Computed values

[r2SCAN+rVV10+SOC] Cd2SeS in Cm (remark: doubtful: it includes the strain energy of another functional's geometry): E_mix (ref. CdSe and CdS, both P63mc) = 2.464 meV/atom